Calculated properties

compound & symmetry & case & functional & remark & result \\
\hline
MnFe2PdNi2 & P4/mmm & (110) surface, 3.7 Å film & BEEF-vdW & - & density of states within about 0.2 eV of the Fermi energy 1.040 states/eV per atom; maximum site-projected spin moment 3.873 μ_B \\
SrPd₄Si₂(001) slab & P4₂/mnm, tetragonal & film 7.5 angstroms in thickness & HSE06 & - & work function φ 3.48 eV \\
Rb₂LiTiCl₆ & P3̄m1, trigonal & - & SOGGA & - & maximum site-projected spin moment 0.851 μ_B \\
W₂RhAl₅ & P4/mmm, tetragonal & neutral antisite aluminum on the rhodium sublattice, supercell size: 32 atoms & MS-PBEl & - & density of states within about 0.4 eV of the Fermi energy 0.501 states/eV per atom \\
KAsF₆(001) slab & C2/m, monoclinic & film 16.8 angstroms in thickness & LDA & - & calculated electronic band gap 5.52 eV \\
Ga₂TaNbO₈ & P2, monoclinic & - & r2SCAN & - & mixing enthalpy with respect to P2/c GaTaO₄ and P2/c GaNbO₄ -0.142 meV per atom \\
In₂Te₃ & P1, triclinic & aluminum substituting for indium (4-fold site), site fraction 1/14 & r2SCAN+D3(BJ) & - & ⟨d⟩ from the doped site to its 4 NNs 2.654 angstrom; volumetric strain based on volume per atom -0.689 % \\
CaSiN2 & I-42d & - & r2SCAN+D3(BJ)-ATM & - & hole effective mass (harmonic mean over directions) 1.303 m_0 \\
SrCaCl₄ & Cmmm, orthorhombic & - & HSE06 & - & calculated electronic band gap 6.69 eV \\
InSnBr3 & R3c & (11-20) surface, 11.9 Å film & HISS & doubtful: the cells may differ in a second way, such as a distortion that only some of them made, so their differences needn't come from the stated change & electron affinity 3.35 eV \\
Cu₄Pt₄Au & Imm2, orthorhombic & - & r2SCAN & - & mean nearest-neighbour (NN) distance of copper for a coordination number of 12 2.699 angstrom \\
In₂GaPSb₂ & I4̄m2, tetragonal & - & HSE06 & - & calculated largest spacing between adjacent energy levels near the Fermi level 0.330 eV; calculated gap between the highest occupied and lowest unoccupied levels 0.330 eV \\
Pt₂Pd₃ & I4/mmm, tetragonal & lithium substituting for palladium (next to 8 Pd and 4 Pt), site fraction 1/15 & r2SCAN+SOC & doubtful: it includes the strain energy of another functional's geometry & substitution energy E_sub -1.17 eV \\
Sr₂ZnNSb & P2₁/m, monoclinic & neutral missing antimony atom, supercell size: 30 atoms & r2SCAN & - & M_tot per cell 0.989 μ_B; maximum site-projected spin moment 0.016 μ_B \\
SrCo2Ga3 & Cmcm & neutral Co interstitial, 24-atom cell & PBEsol & - & density of states within about 0.4 eV of the Fermi energy 0.763 states/eV per atom; spin polarization near the Fermi level -10.40 %; M_tot per cell 1.537 μ_B; maximum site-projected spin moment 1.024 μ_B \\
PtGeSb & P2₁/c, monoclinic & - & PET-OMat-S (machine-learned potential) & without LO-TO splitting & highest phonon wavenumber at q = 0 (without LO–TO splitting) 251 1/cm \\
HfTi₆SiC₄ & P6̄m2, hexagonal & zirconium substituting for titanium (site 2 of 3), site fraction 1/24 & r2SCAN & - & substitution energy E_sub 0.25 eV \\
Ca₃Pd₂As₄(110) slab & C2/m, monoclinic & film 8.1 angstroms in thickness & HSE06 & - & calculated electronic band gap 0.00 eV \\
InSbSe₃ & - & neutral missing selenium atom (next to 3 In and 3 Sb) in a sheet, supercell size: 20 atoms & HSEsol & - & calculated largest spacing between adjacent energy levels near the Fermi level 0.897 eV; calculated gap between the highest occupied and lowest unoccupied levels 0.897 eV \\
ZnSnCSe & I212121 & As substituting for Se, 25% As & r2SCAN & - & lattice parameter a 5.203 angstrom; unit-cell parameter b 5.261 angstrom; lattice constant c 11.29 angstrom; ⟨d⟩ from the doped site to its 4 NNs 2.547 angstrom; volumetric strain based on volume per atom -0.606 % \\
Cd2Hg2ZnTe5 & I-4m2 & - & r2SCAN & - & calculated electronic band gap 0.44 eV \\
Sc₂Bi₃SbTe₉ & Cm, monoclinic & - & SCAN & doubtful: it includes the strain energy of another functional's geometry & formation enthalpy -0.54 eV/atom \\
LaCuIrGe2 & I-4m2 & (100) surface, 6.3 Å film & r2SCAN+SOC & - & work function φ 3.63 eV \\
MnCu₃N & Pm3̄m, cubic & - & MS1 & - & calculated electronic band gap 0.00 eV \\
Ag2Cr2O7 & C2/m & Co substituting for Ag, 1 in 6 & r2SCAN & - & lattice parameter a 7.281 angstrom; unit-cell parameter b 8.946 angstrom; lattice constant c 4.805 angstrom; ⟨d⟩ from the doped site to its 6 NNs 2.023 angstrom; volumetric strain based on volume per atom -3.854 % \\
Hf4MoPd & P4/mmm & (110) surface, 4.7 Å film & PBEsol & - & work function φ 4.20 eV \\
Fe5Si & P-3m1 & (10-10) surface, 13.6 Å film & MACE-MPA-0 (machine-learned potential) & - & surface formation energy 2.59 J/m² \\
ScAl₅N₆ & P3m1, trigonal & - & DD-r2SCANH & - & calculated largest spacing between adjacent energy levels near the Fermi level 5.028 eV; calculated gap between the highest occupied and lowest unoccupied levels 5.028 eV \\
Ti₄TaRu₅ & P4/mmm, tetragonal & - & r2SCAN+SOC & - & formation enthalpy -0.76 eV/atom \\
Mg₂Cd₂Se₃Te & C2, monoclinic & chlorine substituting for selenium (site 2 of 2), site fraction 1/12 & SevenNet-l3i5 (machine-learned potential) & - & substitution energy E_sub -0.51 eV \\
Au₇Cu₂ & P3̄1m, trigonal & zinc substituting for gold (next to 6 Au and 6 Cu), site fraction 1/21 & r2SCAN & - & lattice parameter a 5.027 angstrom; lattice constant c 6.701 angstrom; ⟨d⟩ from the doped site to its 12 NNs 2.823 angstrom; volumetric strain based on volume per atom -0.546 % \\
ZrIn₃(100) slab & I4/mmm, tetragonal & film 10.6 angstroms in thickness & r2SCAN+SOC & - & work function φ 4.23 eV \\